Fe₂Co₅Ni in I4/mmm, -3% axial strain in the [001] direction
functional: DFT-PBEsol
net magnetic moment μ: 1.67 μ_B/atom

Zn₇CuO₈ in P4/mmm, +2% biaxial strain parallel to (110), zero out-of-plane strain
functional: DFT-PBEsol
net magnetic moment μ: 0.03 μ_B/atom

Li₂CuBiS₄ in Pc
functional: LC-ωPBE
calculated Eg: 5.55 eV

Al₃In₃P₂N₃Sb in Pmm2, (100)-plane biaxial strain: -0.5%
functional: hybrid DFT (HSE06)
calculated Eg: 0.00 eV

platinum pernitride in Pa3̄, (111)-plane biaxial strain: -1.5%
functional: hybrid DFT (HSE06)
electron effective mass: 0.52 m_0

C₁₂O₁₂Ru₄S₄ in I4̄3m, pressurized to 4.5 GPa
functional: DD-r2SCANH
calculated Eg: 4.39 eV

Ta₃WSe₆ in R3
functional: PET-OMAD-S (machine-learned potential)
softest optical mode frequency at q = 0 (negative if unstable): 82.22 cm-1

Mn₄Ir₂Co in R3̄m
functional: PET-OMat-S (machine-learned potential)
ΔEf: 0.07 eV/atom

potassium hexafluorobismuthate in R3̄
functional: DFT-PBEsol
density ρ: 4.625 g/cm^3
mean nearest-neighbour distance: 2.124 Å
a-axis length: 7.655 Å
c lattice constant: 7.683 Å
mean distance between the bismuth site and the 6 closest atoms: 2.015 Å

La₃Si₄Sn₂ in C2/m
functional: DFT (r2SCAN)
atomic volume: 25.0 Å³/atom

21R-SiC in R3m
functional: DFT (r2SCAN)
a-axis length: 3.078 Å
c lattice constant: 52.85 Å
density ρ: 3.224 g/cm^3
mean nearest-neighbour distance: 1.885 Å
shortest Si–X distance (X in the first shell): 1.884 Å
d_max from Si to its first coordination shell: 1.893 Å
experiment: a = 3.073, c = 52.78 Å (21R, 300 K); SiC (hexagonal or cubic): density 3.217 g/cm³

ordered Mg₀.₅Zn₀.₅Al₂Se₄ in R3m
functional: DFT-PBEsol
remark: doubtful
mh* (harmonic average over directions): 0.719 m_0